Calculated properties

Formula	System	Theory	Remark	Result
N dangling bond (backed by two Si) near the interface of Si<sub>3</sub>N<sub>4</sub> on the polar faces of GaN	5.5 Å into the amorphous Si3N4 from interface 1, the Ga face, (0001), of GaN against Si3N4, total charge 0, reaction: N• + H2 → N-H + H	LC-ωPBE	one path at one site in one model; an end point may not be fully relaxed; more than one step, with one saddle converged; not checked against measurements	forward barrier 0.10 eV
normal Zn-O bond near the interface of a-SiO<sub>2</sub> on a-InGaZnO<sub>4</sub>	0.6 Å into the amorphous SiO2 from interface 1, total charge 0, reaction: Zn-O + H2 → Zn-H + H-O	r²SCAN+rVV10	one path at one site in one model; not checked against measurements	forward barrier 2.40 eV; reverse barrier 0.31 eV; reaction energy (final less initial state) 2.10 eV
SiO<sub>2</sub> on Si<sub>0.75</sub>Ge<sub>0.25</sub>(001) with the in-plane lattice parameter of the Si<sub>0.75</sub>Ge<sub>0.25</sub> fixed to that of Si	Si dangling bond (backed by two Si and one Ge, a centre of the Pb family) near the interface, 0.9 Å into the Si0.75Ge0.25 from interface 1, total charge 0, reaction: Si-H + H′2 → Si-H′ + HH′	RPBE	one path at one site in one model; the same calculation in HSE06 missed its lab check	forward barrier 2.41 eV; reverse barrier 2.27 eV; reaction energy (final less initial state) 0.13 eV
an O vacancy near the interface of Si4O5N2 on Si(001)	1.9 Å into the amorphous Si4O5N2 from interface 1, total charge +1, reaction: Si-H-Si → Si-Si + H on a nearby anion	HSE06 hybrid DFT	one path at one site in one model; not checked against measurements	forward barrier 1.89 eV; reverse barrier 2.46 eV; reaction energy (final less initial state) -0.57 eV
threefold-coordinated Si atom bonded to two Ge and one Si close to the interface between a HfO<sub>2</sub>/SiO<sub>2</sub> bilayer and Si<sub>0.75</sub>Ge<sub>0.25</sub>(001) epitaxially strained to Si	0.6 Å into the Si0.75Ge0.25 from interface 4, the lower (001) face of Si0.75Ge0.25 against SiO2, total charge 0, reaction: Si• + H2O → Si-OH + H	RPBE	one path at one site in one model; the released atom ends up bonded, not free; may include a change elsewhere in the stack; not checked against measurements	forward barrier 1.18 eV; reverse barrier 1.05 eV; reaction energy (final less initial state) 0.13 eV
regular Si-O bond near the interface of SiO2 on the polar faces of 4H-SiC	0.1 Å into the amorphous SiO2 from interface 1, the Si face, (0001), of 4H-SiC against SiO2, total charge 0, reaction: Si-O + H2 → Si-H + H-O	RPBE	one path at one site in one model; the reactants have a lower arrangement; not checked against measurements	forward barrier 1.11 eV; reaction energy (final less initial state) 0.36 eV
•Ga≡N3 defect near the Al<sub>2</sub>O<sub>3</sub>/Al<sub>0.25</sub>Ga<sub>0.75</sub>N(0001) interface	0.9 Å into the Al0.25Ga0.75N from interface 1, the Ga face, (0001), of Al0.25Ga0.75N against Al2O3, total charge +1, reaction: Ga-H + H on an anion → bare Ga + H2	HISS	one path at one site in one model; not checked against measurements	forward barrier 0.19 eV; reverse barrier 0.28 eV; reaction energy (final less initial state) -0.09 eV
dangling bond on an As atom bonded to two Ga and one Al, close to the interface of As-terminated GaAs(001) with Al<sub>2</sub>O<sub>3</sub>	1.0 Å into the GaAs from interface 2, the lower As-terminated (001) face of GaAs against Al2O3, total charge 0, reaction: As• + H2O → As-OH + H	RPBE	one path at one site in one model; the released atom ends up bonded, not free; an end point may not be fully relaxed; more than one step, with one saddle converged; the path dips below its start; the reactants have a lower arrangement; not checked against measurements	forward barrier 1.13 eV
normal Hf-O bond near the interface of a-HfO<sub>2</sub> on a-In<sub>2</sub>O<sub>3</sub>	2.0 Å into the amorphous HfO2 from interface 1, total charge 0, reaction: Hf-O + H2 → Hf-H + H-O	r2SCAN meta-GGA	one path at one site in one model; an end point may not be fully relaxed; not checked against measurements	forward barrier 1.36 eV
Si dangling bond with three Si back-bonds in the near-interface region of Si(001) covered by SiO<sub>2</sub>	0.7 Å into the Si from interface 2, total charge 0, reaction: Si• + H2 → Si-H + H	HISS	one path at one site in one model; the released atom ends up bonded, not free; an end point may not be fully relaxed; more than one step, with one saddle converged; the same calculation in HSE06 missed its lab check	forward barrier 1.15 eV
silicon dangling bond with two Si neighbors and one O neighbor, near the interface between Si(001) and HfO<sub>2</sub>	0.4 Å into the Si from interface 1, the upper (001) face of Si against HfO2, total charge 0, reaction: Si• + H2 → Si-H + H	r2SCAN meta-GGA	one path at one site in one model; the released atom ends up bonded, not free; the same calculation in HSE06 missed its lab check	forward barrier 0.71 eV
threefold-coordinated Ga atom with one dangling bond and three N neighbours, near the interface between SiO<sub>2</sub> and the polar faces of GaN	0.7 Å into the GaN from interface 1, the Ga face, (0001), of GaN against SiO2, total charge 0, reaction: Ga-H + H2O → Ga-OH + H2	r²SCAN+rVV10	one path at one site in one model; an end point may not be fully relaxed; more than one step, with one saddle converged; not checked against measurements	forward barrier 2.63 eV
an O vacancy near the interface of amorphous Al2O3 on amorphous In3GaZn2O8	5.1 Å into the amorphous Al2O3 from interface 2, total charge 0, reaction: the O vacancy + H2 → 2 H on its cations	r²SCAN+rVV10	one path at one site in one model; not checked against measurements	forward barrier 0.92 eV; reverse barrier 1.57 eV; reaction energy (final less initial state) -0.64 eV
silicon dangling bond with two Si neighbors and one O neighbor, near the interface between Si(001) and HfSiO<sub>4</sub>	0.7 Å into the Si from interface 1, the upper (001) face of Si against HfSiO4, total charge 0, reaction: Si• + H2 → Si-H + H	LC-ωPBE	one path at one site in one model; the released atom ends up bonded, not free; the same calculation in HSE06 missed its lab check	forward barrier 1.00 eV
As DB [one Al, one Ga, one In back-bonded] near the Al<sub>2</sub>O<sub>3</sub>/As-terminated In<sub>0.5</sub>Ga<sub>0.5</sub>As(001) interface	1.0 Å into the In0.5Ga0.5As from interface 2, the lower As-terminated (001) face of In0.5Ga0.5As against Al2O3, total charge 0, reaction: As• + H2 → As-H + H	RPBE	one path at one site in one model; the released atom ends up bonded, not free; no saddle lies above both ends; not checked against measurements	forward barrier 0.83 eV
O vacancy near the monoclinic-HfO<sub>2</sub>(001)/amorphous-SiO<sub>2</sub> interface	2.2 Å into the amorphous SiO2 from interface 1, total charge 0, reaction: among the atoms of Si-Si + HF, a step that breaks Hf-F, O-Si, Si-F, Si-O and Si-H and forms Si-H and Si-F	r²SCAN+rVV10	one path at one site in one model; a more direct path may be much lower; not checked against measurements	forward barrier 2.20 eV; reverse barrier 0.37 eV
Si<sub>2</sub>N<sub>2</sub>O on (001)-oriented Si	Si dangling bond (backed by three Si, a centre of the Pb family) near the interface, 0.8 Å into the Si from interface 1, total charge 0, reaction: Si-H + H2O → Si-OH + H2	r²SCAN+rVV10	one path at one site in one model; the bonds that change differ from those named; not checked against measurements	forward barrier 2.05 eV; reverse barrier 2.29 eV; reaction energy (final less initial state) -0.24 eV
normal Ga-O bond near the interface of a-Al<sub>2</sub>O<sub>3</sub> on a-InGaZn<sub>4</sub>O<sub>7</sub>	0.3 Å into the amorphous InGaZn4O7 from interface 1, total charge 0, reaction: Ga-O + H2 → Ga-H + H-O	r²SCAN+rVV10	one path at one site in one model; an end point may not be fully relaxed; not checked against measurements	forward barrier 0.98 eV
a Ge dangling bond (backed by three Ge) near the interface of GeO2 on Ge(001)	1.5 Å into the Ge from interface 2, total charge 0, reaction: Ge• + H2 → Ge-H + H	LC-ωPBE	one path at one site in one model; the released atom ends up bonded, not free; the reactants have a lower arrangement; not checked against measurements	forward barrier 1.11 eV; reaction energy (final less initial state) 0.75 eV
an O vacancy near the interface of amorphous HfO2 on amorphous InGa3Zn2O8	2.5 Å into the amorphous InGa3Zn2O8 from interface 1, total charge 0, reaction: the O vacancy + H2 → 2 H on its cations	r2SCAN meta-GGA	one path at one site in one model; not checked against measurements	forward barrier 1.44 eV; reverse barrier 1.40 eV; reaction energy (final less initial state) 0.05 eV
dangling bond on an In atom bonded to two As and one O, close to the interface of In-terminated InAs(001) with HfO<sub>2</sub>	0.3 Å into the InAs from interface 1, the upper cation-terminated (001) face of InAs against HfO2, total charge 0, reaction: In-H → bare In + H in a nearby bond	RPBE	one path at one site in one model; the bonds that change differ from those named; not checked against measurements	forward barrier 1.13 eV; reverse barrier 0.23 eV; reaction energy (final less initial state) 0.91 eV
a Si dangling bond (backed by two Si and one Ge) near the interface of SiO2 on Si0.5Ge0.5(001) strained to Si	0.8 Å into the Si0.5Ge0.5 from interface 2, total charge 0, reaction: Si• + HF → Si-F + H	RPBE	one path at one site in one model; the released atom ends up bonded, not free; not checked against measurements	forward barrier 1.08 eV; reverse barrier 1.90 eV; reaction energy (final less initial state) -0.82 eV
regular O atom near the interface of amorphous Al2O3 on ZnO(11-20)	2.1 Å into the amorphous Al2O3 from interface 1, total charge +1, reaction: O-H → H on another O, sought towards the channel's middle	HISS	one path at one site in one model; the bonds that change differ from those named; not checked against measurements	forward barrier 1.56 eV; reverse barrier 1.79 eV; reaction energy (final less initial state) -0.23 eV
V_N near the Si<sub>3</sub>N<sub>4</sub>/Al<sub>0.25</sub>Ga<sub>0.75</sub>N interface on the polar faces of Al<sub>0.25</sub>Ga<sub>0.75</sub>N	1.4 Å into the amorphous Si3N4 from interface 2, the N face, (000-1), of Al0.25Ga0.75N against Si3N4, total charge +2, reaction: H in the N vacancy → the vacancy + H on a nearby anion	HSE06 hybrid DFT	one path at one site in one model; not checked against measurements	forward barrier 1.15 eV; reverse barrier 2.64 eV; reaction energy (final less initial state) -1.50 eV
threefold-coordinated N with a dangling bond (bonded to three Ga) near the Al<sub>2</sub>SiO<sub>5</sub>/GaN(0001) interface	1.1 Å into the GaN from interface 2, the N face, (000-1), of GaN against Al2SiO5, total charge +1, reaction: among the atoms of N-H + H on an anion, a step that breaks N-H, Al-O, O-H, O-Al, Al-O and Al-O and forms N-H, Al-O, O-Al, Al-O, O-Al and O-H	HISS	one path at one site in one model; a more direct path may be much lower; an end point may not be fully relaxed; more than one step, with one saddle converged; the path dips below its start; not checked against measurements	forward barrier 0.68 eV
normal Hf-O bond near the interface of a-HfO<sub>2</sub> on a-InGaZn<sub>4</sub>O<sub>7</sub>	0.9 Å into the amorphous HfO2 from interface 1, total charge 0, reaction: Hf-O + H2 → Hf-H + H-O	HSE06 hybrid DFT	one path at one site in one model; the reactants have a lower arrangement; not checked against measurements	forward barrier 0.21 eV; reaction energy (final less initial state) -0.73 eV
missing O atom near the interface of amorphous Al<sub>2</sub>O<sub>3</sub> with amorphous InGa<sub>3</sub>Zn<sub>2</sub>O<sub>8</sub>	5.1 Å into the amorphous Al2O3 from interface 2, total charge +1, reaction: H in the O vacancy → the vacancy + H on a nearby anion	r2SCAN meta-GGA	one path at one site in one model; not checked against measurements	forward barrier 1.95 eV
non-defective O site near the a-Al<sub>2</sub>O<sub>3</sub>/In<sub>2</sub>O<sub>3</sub>(001) (bixbyite) interface	1.1 Å into the amorphous Al2O3 from interface 2, total charge +1, reaction: O-H → H on another O, sought towards the channel's middle	r2SCAN meta-GGA	one path at one site in one model; not checked against measurements	forward barrier 0.21 eV; reverse barrier 0.37 eV; reaction energy (final less initial state) -0.17 eV